Calculations on N substituting for O in La3AlO [Pm-3m] (1 in 8) with HSE06 (remark: doubtful: it includes the strain energy of another functional's geometry) yield a ΔE_sub of 2.61 eV.